Q: What does hybrid DFT (HSE06) give for the (101) surface of Cu2PS4 in I-42m (13.8 Å film)?
A: The vacuum work function is 6.26 eV.

Q: What does r²SCAN+SOC give for a (100)-oriented surface of SrScIn in P4/nmm, no. 129 (9.8 Å slab)?
A: The calculated smallest valence-to-conduction band gap at the same k-point is 0.205 eV.

Task: estimate the hybrid DFT (HSE06) result for GeSbTe3 in R3m, no. 160.
Answer: calculated bandgap 0.00 eV

Q: What does hybrid DFT (HSE06) give for a (10-10)-oriented surface of Y3NiIn2Ga3 in P-62m, no. 189 (12.3 Å slab)?
A: The vacuum work function is 3.55 eV.

Task: estimate the rVV10 result for W2STe3 in Pmn21.
Answer: calculated largest gap near EF 0.617 eV and calculated HOMO-LUMO energy gap ΔEHL 0.617 eV

Q: What does hybrid DFT (HSE06) give for Cd incorporated on the In sublattice in InAl4P3Sb2 in R3m, no. 160 (substitution level 1/4)?
A: The calculated largest gap near EF is 0.950 eV and the calculated HOMO-LUMO energy gap ΔEHL is 0.000 eV.

Q: What does DFT (r2SCAN) give for the (110) surface of Ca2NiCuSn4 in Amm2 (7.8 Å film)?
A: The γ_surf is 0.82 J m-2.

Task: estimate the DFT (LDA) result for Cu substituting for Cd (site 6 of 7) in Cd7S2Te5 in R3m (1 in 21).
Answer: calculated HOMO-LUMO energy gap ΔEHL 0.000 eV